Simulation summary

Al2GaTe3 in #12 was studied in r2SCAN+D3(BJ), where its mean distance from Ga to its 4 nearest neighbours equals 2.631 Å.

Within DFT-HSE06, Al2GaIn2P3Sb2 in #8 is found to have a mean distance from Ga to its 4 nearest neighbours of 2.561 Å and a mean distance from In to its 4 nearest neighbours of 2.643 Å.

Ga2InCu3Te6 in #8 was studied in DFT-PBEsol, where its mean distance from Ga to its 4 nearest neighbours equals 2.676 Å and its mean distance from In to its 4 nearest neighbours equals 2.834 Å.

Within DFT-r2SCAN, GaBP2 in #8 is found to have a mean distance from Ga to its 4 nearest neighbours of 2.330 Å and a mean distance from B to its 4 nearest neighbours of 2.015 Å.

Within DFT-r2SCAN, TaGaCaO5 in #15 is found to have a mean distance from Ga to its 4 nearest neighbours of 1.829 Å.

GaAlIn2S4 in #8 was studied in DFT-r2SCAN (remark: doubtful: two programs disagree under PBEsol), where its mean distance from Ga to its 4 nearest neighbours equals 2.283 Å.

α-Ga4GeO8 was studied in DFT-r2SCAN, where its mean distance from Ga to its 4 nearest neighbours equals 1.897 Å.

Ga4TeSe2S in #8 was studied in r2SCAN+D3(BJ), where its mean distance from Ga to its 4 nearest neighbours equals 2.467 Å.